Crystal & System & Functional & Remark & Thermochemical reaction threshold ΔE(0 K) [eV] \\
\hline
SiH3N⁺ (isomerized) + SiH3 + 2e⁻ channel in electron-impact ionization of gas-phase NSi2H6 & parent molecule: disilylaminyl radical & PBE0-D3(BJ)//ωB97X-D3(BJ) & not checked against measurements & 10.96 \\